First-principles data

Co2Ni2As3P (Pmm2) | PBE | density of states N(E) averaged over approximately E_F ± 0.2 eV 0.621 states/eV per atom
anti-CdCl2-type Cs2O (No. 166), -1.2% (0001) biaxial strain | PBEsol (remark: without LO-TO splitting) | highest optical phonon frequency at Γ 297 1/cm